Computed values

DFT (PBEsol) predicts that Ta4MoVC6 (C2/m, #12) has a computed band gap of 0.00 eV.
DFT (r2SCAN) predicts that KRbNbBr2I4 (C2, #5) has a computed band gap of 0.00 eV.
r²SCAN+rVV10 gives a neutral S-on-Se antisite defect (site 2 of 4) in TaPt2S2Se4 (P3m1, #156) (36-atom cell, chemical potentials of the pure elements) (remark: doubtful: it includes the strain energy of another functional's geometry) a ΔEf of -0.42 eV.
MS1 predicts that a neutral K-on-La antisite defect in KLaFe2O6 (P4/mmm, #123) (40-atom simulation cell) has a N(E) within ~0.4 eV of EF of 0.195 states/eV per atom, an electron spin polarization in an energy window around EF of -7.28 % and a largest local spin magnetic moment μ_spin of 3.189 μ_B.
r²SCAN+D4 gives Al on the Cd site in Mg2CdZnTe4 (Amm2, #38) (1/4 substitution) (remark: doubtful) a ΔE_sub of 1.22 eV.
DFT (r2SCAN) predicts that a neutral Sr vacancy (22-fold site) in Sr2ScO3F (P4/nmm) (28-atom cell) has a total magnetization of the cell of 2 μ_B and a largest local spin magnetic moment μ_spin of 0.752 μ_B.
DFT-LDA gives MnFe2Co3Ni6 (P2/m, #10) a N(E) within ~0.4 eV of EF of 1.155 states/eV per atom, an electron spin polarization in an energy window around EF of -3.75 % and a largest local spin magnetic moment μ_spin of 2.607 μ_B.
hybrid DFT (HSE06) predicts that ScZr5Zn4 (P4/mmm, #123) has a computed band gap of 0.00 eV.
DFT (r2SCAN) predicts that FeCo5 (P4/mmm, #123) has a lattice parameter a of 2.478 Å, a cell length c of 10.73 Å, a density ρ of 8.836 g/cm³, an average nearest-neighbor distance ⟨dNN⟩ of 2.464 Å and a minimum nearest-neighbour distance of 2.457 Å.
EAM (force field) gives Ni8CuAg5 (Amm2, #38) a shear modulus (VRH average) of 35.99 GPa, a polycrystalline Young's modulus (Hill) of 97.72 GPa, a highest phonon frequency at q = 0 for the cell used in the calculation of 250.2 cm⁻¹, an alloy formation enthalpy from the I4/mmm parent compounds Ni4Cu3 and Ni4Ag3 of 16.35 meV per atom, a ν_VRH of 0.357 and an aggregate compressional wave velocity VP of 4.171 km/s.
HISS predicts that the (10-11) surface of AlB2 (P6/mmm, #191) (d_slab = 6.1 Å) has a computed band gap of 0.00 eV.
DFT (PBEsol) predicts that the (100) surface of Ba2TaAs3 (Cmcm, #63) (d_slab = 12.8 Å) has a surface formation energy of 0.59 J/m².
hybrid DFT (HSE06) predicts that the neutral F self-interstitial in NiRhF6 (R-3, #148) (32-atom simulation cell) has a computed HOMO-LUMO gap of 1.898 eV, a total magnetization of the cell of 11 μ_B and a largest local spin magnetic moment μ_spin of 1.788 μ_B.
DFT (r2SCAN) gives SrLa4Se5 (I4/mmm, #139) an atomic volume of 28.8 Å^3/atom.
DFT (PBEsol) predicts that Hf2ZrC2N (P-3m1, #164) has a N(E) within ~0.2 eV of EF of 0.165 states/eV per atom, a shear modulus (VRH average) of 192.4 GPa, a polycrystalline Young's modulus (Hill) of 460.6 GPa, a C11 of 507.4 GPa, a C12 of 124.6 GPa and a C13 of 131.3 GPa.
r²SCAN-L predicts that YbNi4P2 (P4_2/mnm, #136) (remark: doubtful: it includes the strain energy of another functional's geometry) has an E_f of -0.78 eV/atom.
HISS predicts that PbMn2Br6 (C2/m, #12) has a largest local spin magnetic moment μ_spin of 4.696 μ_B.
HSE12s predicts that MgHf3N (Cmcm, #63) has a computed band gap of 0.00 eV.
DFT-LDA predicts that Sn substituting for In in ScZr9In2 (P4/mmm) (1 in 4) (remark: doubtful: it includes the strain energy of another functional's geometry) has a ΔE_sub of -0.52 eV.
vdW-DF2 gives GdAlO3 (Imma, #74) a largest local spin magnetic moment μ_spin of 6.758 μ_B. Experiment gives GdAlO3 (Pnma) an ordered moment of 6.1 μB (for Gd, below 0.83 of the Néel temperature, neutron diffraction).
DFT (r2SCAN) predicts that half-Heusler ZrPdGe (F-43m) has an atomic volume of 19.2 Å^3/atom.
hybrid DFT (HSE06) predicts that the (11-20) surface of hexagonal Gd2O3 (d_slab = 3.7 Å) has a magnetic moment of 2.80 Bohr magnetons per atom.
hybrid DFT (HSE06) predicts that In on the Sn site in KSn2I5 (Fmmm, #69) (1/8 substitution) (remark: doubtful: the cells may differ in a second way, such as a distortion that only some of them made, so their differences needn't come from the stated change) has a computed maximum gap around the Fermi energy of 1.531 eV and a computed HOMO-LUMO gap of 0.000 eV.
hybrid DFT (HSE06) predicts that F on the O site in a sheet of NiO2 (1/24 substitution) has a total magnetization of the cell of 1 μ_B.